First-principles data

- monoclinic Sr2ZnGeN (space group P21/m, No. 11), (010) surface, 5.6 Å film: r2SCAN mean nearest-neighbour (NN) spacing 2.201 Å, height difference between the highest and lowest nuclei in the film 3.750 Å, minimum nearest-neighbour distance 1.818 Å
- orthorhombic ordered Cd0.8Hg0.2S0.8Se0.2 (space group Imm2, No. 44), (100) surface, 8.3 Å film: HSE06 mean nearest-neighbour (NN) spacing 2.502 Å, height difference between the highest and lowest nuclei in the film 6.800 Å, minimum nearest-neighbour distance 2.468 Å
- La4Sc (space group I4/mmm), (101) surface, 3.6 Å film: r2SCAN mean nearest-neighbour (NN) spacing 3.439 Å, height difference between the highest and lowest nuclei in the film 2.587 Å, minimum nearest-neighbour distance 3.337 Å
- trigonal RuCo3 (space group P-3m1, No. 164), (10-10) surface, 11.1 Å film: r2SCAN mean nearest-neighbour (NN) spacing 2.441 Å, height difference between the highest and lowest nuclei in the film 9.947 Å, minimum nearest-neighbour distance 2.386 Å
- Ag4SnSe5, thin film exposing the (001) face, about 8 Å thick, with Ti for the outermost Sn: PBEsol mean nearest-neighbour (NN) spacing 2.543 Å, distance between the outermost atomic planes 6.704 Å, substituent–host nearest-neighbor distance in the film 2.458 Å
- tetragonal Ag3Cu (space group P4/nmm, No. 129), (100) surface, 7.1 Å film: r2SCAN mean nearest-neighbour (NN) spacing 2.682 Å, height difference between the highest and lowest nuclei in the film 5.755 Å, minimum nearest-neighbour distance 2.409 Å
- rhombohedral TaWMo4Al2 (space group R-3m, No. 166), (11-20) surface, 11.1 Å film: r2SCAN mean nearest-neighbour (NN) spacing 2.667 Å, height difference between the highest and lowest nuclei in the film 9.038 Å, minimum nearest-neighbour distance 2.569 Å
- Hf2Ni2Zn3 (space group C2/m), (100) surface, 12.3 Å film: r2SCAN mean nearest-neighbour (NN) spacing 2.453 Å, height difference between the highest and lowest nuclei in the film 10.39 Å, minimum nearest-neighbour distance 2.408 Å
- Pd3AuIn (space group Cmcm), (100) surface, 9.2 Å film: r2SCAN mean nearest-neighbour (NN) spacing 2.748 Å, height difference between the highest and lowest nuclei in the film 6.931 Å, minimum nearest-neighbour distance 2.693 Å
- tetragonal LaIrSbO (space group P4/nmm, No. 129), (101) surface, 7.6 Å film: r2SCAN mean nearest-neighbour (NN) spacing 2.423 Å, height difference between the highest and lowest nuclei in the film 7.096 Å, minimum nearest-neighbour distance 2.255 Å
- Sr6GeN2 (space group C2/m), (110) surface, 9.5 Å film: r2SCAN mean nearest-neighbour (NN) spacing 2.598 Å, height difference between the highest and lowest nuclei in the film 8.413 Å, minimum nearest-neighbour distance 2.434 Å
- TaNbW2 (space group Fm-3m), (110) surface, 4.5 Å film: r2SCAN mean nearest-neighbour (NN) spacing 2.658 Å, height difference between the highest and lowest nuclei in the film 2.295 Å, minimum nearest-neighbour distance 2.652 Å
- tetragonal MoGeSi (space group P4/nmm, No. 129), (100) surface, 5.1 Å film: r2SCAN mean nearest-neighbour (NN) spacing 2.511 Å, height difference between the highest and lowest nuclei in the film 3.496 Å, minimum nearest-neighbour distance 2.444 Å
- tetragonal VNi2Ga (space group P4/mmm, No. 123), (110) surface, 5.6 Å film: r2SCAN mean nearest-neighbour (NN) spacing 2.421 Å, height difference between the highest and lowest nuclei in the film 4.337 Å, minimum nearest-neighbour distance 2.368 Å
- Hf8Si (space group I4/mmm), (100) surface, 18.6 Å film: r2SCAN mean nearest-neighbour (NN) spacing 2.986 Å, height difference between the highest and lowest nuclei in the film 16.94 Å, minimum nearest-neighbour distance 2.744 Å
- trigonal ordered Hf1.5Ti0.5BiP (space group P3m1, No. 156), (11-20) surface, 9.4 Å film: r2SCAN mean nearest-neighbour (NN) spacing 2.563 Å, height difference between the highest and lowest nuclei in the film 8.510 Å, minimum nearest-neighbour distance 2.353 Å
- monoclinic Ge6SiC (space group Cm, No. 8), (010) surface, 5.6 Å film: r2SCAN mean nearest-neighbour (NN) spacing 2.200 Å, height difference between the highest and lowest nuclei in the film 4.878 Å, minimum nearest-neighbour distance 1.868 Å
- Hf6VAs2 (space group P-62m), (10-10) surface, 19.1 Å film: r2SCAN mean nearest-neighbour (NN) spacing 2.735 Å, height difference between the highest and lowest nuclei in the film 17.48 Å, minimum nearest-neighbour distance 2.596 Å
- Nb5In (space group P4/mmm), (101) surface, 9.6 Å film: r2SCAN mean nearest-neighbour (NN) spacing 2.759 Å, height difference between the highest and lowest nuclei in the film 8.054 Å, minimum nearest-neighbour distance 2.646 Å
- rhombohedral Y3Sc2 (space group R-3m, No. 166), (11-20) surface, 6.8 Å film: r2SCAN mean nearest-neighbour (NN) spacing 3.272 Å, height difference between the highest and lowest nuclei in the film 5.320 Å, minimum nearest-neighbour distance 3.145 Å
- Ag2Cu3Al (space group P2/m), (110) surface, 9.4 Å film: r2SCAN mean nearest-neighbour (NN) spacing 2.543 Å, height difference between the highest and lowest nuclei in the film 8.413 Å, minimum nearest-neighbour distance 2.465 Å
- orthorhombic WRh (space group Pmma, No. 51), (100) surface, 13.2 Å film: r2SCAN mean nearest-neighbour (NN) spacing 2.639 Å, height difference between the highest and lowest nuclei in the film 11.07 Å, minimum nearest-neighbour distance 2.597 Å
- CsLiZrF6 (space group P312), (11-20) surface, 8.2 Å film: HSE06 mean nearest-neighbour (NN) spacing 1.972 Å, height difference between the highest and lowest nuclei in the film 8.280 Å, minimum nearest-neighbour distance 1.674 Å
- ScTe4, thin film exposing the (100) face, about 13 Å thick, with Se for the outermost Te: PBEsol mean nearest-neighbour (NN) spacing 2.780 Å, distance between the outermost atomic planes 9.756 Å, substituent–host nearest-neighbor distance in the film 2.641 Å